Within HSE06@PBE, ordered Hg0.5Cd0.5CO3 in R-3 is found to have a theoretical direct gap Eg,dir of 3.893 eV.